Simulation summary

crystal & theory & remark & E$_{ads}$ (vs. isolated atom, negative = bound) [eV] \\
\hline
a single Ru adatom on two layers of pseudomorphic Pd on Ru(0001) & r2SCAN+rVV10 & this method missed its lab check on metal adatoms; the added element's arrangement is assumed & -3.989 \\
lone Cu adatom on an Sn-doped Cu(111) surface (1/4 of top-layer sites substituted) & RPBE & the same calculation in r2SCAN+rVV10 missed its lab check on metal adatoms; the added element's arrangement is assumed & -2.250 \\